rev-vdW-DF2 run on the reaction CH3CCH2N(CH3)CH3* → N(CH3)2* + CH3CCH2* on Al-terminated NiAl(100) finished: C-N distance in the transition state (breaking bond) = 2.50 Å, magnitude of the transition state's imaginary frequency (rigid slab) = 159 cm-1, net Bader charge on the adsorbate in the transition state = -1.73 e, zero-point correction to the forward barrier = -0.16 eV
rev-vdW-DF2 run on surface step CH₃N(CH₃)CHC(CH₃)O* → N(CH₃)₂* + CH₃C(CH)O* on aluminum/copper-terminated η2-CuAl(001), cell axes b < c < a finished: C-N distance in the transition state (breaking bond) = 2.00 Å, magnitude of the transition state's imaginary frequency (rigid slab) = 377 cm-1, net Bader charge on the adsorbate in the transition state = -1.62 e, zero-point correction to the forward barrier = -0.11 eV